hexagonal yttrium oxide [P3̄m1, #164], substitutional As on the O site (As_O) (6-fold site), under +1% of biaxial strain in the (0001) plane, 1 in 18 | PBE | unit cell dimension a 3.705 Å | unit cell dimension c 6.047 Å | average of the 6 shortest interatomic distances from the doping site 2.787 Å | change in average atomic volume 3.594 %